MgZr12Al3 [P4/mmm, #123] by r2SCAN => C11 146 GPa, C12 72.5 GPa, C13 72.2 GPa, C33 145 GPa, C44 70.8 GPa, C66 71.3 GPa
Ag2AuZnGa [P21/m, #11] by r2SCAN => ħω_p (intraband, unscreened) 6.80 eV, smallest principal Drude plasma energy ħω_p 5.96 eV, lowest volume plasmon energy Ep 10.69 eV, LSPR quality factor −ε′/ε″ (λ = 633 nm) 0.67, solar energy absorption of an opaque layer 24 %, T_lum (film thickness 10 nm) 20 %
RhSbS [Pca21, #29] by r2SCAN => bandgap pressure coefficient αP -0.7 meV/GPa, calculated hydrostatic deformation potential of the gap (dE_g/dlnV) 0.09 eV, calculated volume deformation potential of the minimum direct band gap -0.19 eV, bulk modulus (K) 132 GPa
YPd2Pt3 [P6/mmm, #191] by r2SCAN => density of states at the Fermi energy including spin-orbit interaction 0.76 per eV per atom
KHC4O4Cl2 [P1, #1] by r2SCAN => mean Bader effective charge QB of K 0.90 e, mean Bader effective charge QB of H 0.67 e, mean Bader effective charge QB of C 0.96 e, mean Bader effective charge QB of O -1.26 e, mean Bader effective charge QB of Cl -0.19 e
NiPtF6 [Fm-3m, #225] by r2SCAN+U => magnitude of ms(Ni) with SOC 1.74 Bohr magnetons
Nb6IrSb [Pm-3, #200], 193Ir Mössbauer spectrum by r2SCAN => Ir isomer shift relative to Ir metal 1.46 mm/s, QS(Ir) 0.00 mm/s
CaCrCoP2 [I-4m2, #119] by r2SCAN => first-neighbor distance r(Co–P) 2.27 Å, first-neighbor distance r(Cr–P) 2.27 Å, first-neighbor distance r(Ca–P) 3.10 Å
Ba2AuIn [P4/mmm, #123] by r2SCAN => interband imaginary permittivity ε″ at 0.5 eV 59, interband imaginary permittivity ε″ at 0.75 eV 36, interband imaginary permittivity ε″ at 1 eV 24, interband imaginary permittivity ε″ at 1.25 eV 20, interband imaginary permittivity ε″ at 1.5 eV 15, interband imaginary permittivity ε″ at 2 eV 11
Y3Co2Si2 [Pbcm, #57] by r2SCAN => total magnetic moment per atom 0.0 Bohr magnetons per atom
Y3HfRu4 [P4/mmm, #123] by r2SCAN => density of states at the Fermi energy including spin-orbit interaction 0.52 per eV per atom, E_coh with spin-orbit coupling 5.77 eV/atom
TeO3 [Pnna, #52] by r2SCAN shifted to the HSE06 gap => index of refraction for a-polarized light (589 nm) 2.00, real part of the refractive index for E ∥ b at 589 nm 1.93, refractive index n in the crystallographic c direction at λ = 589 nm 1.97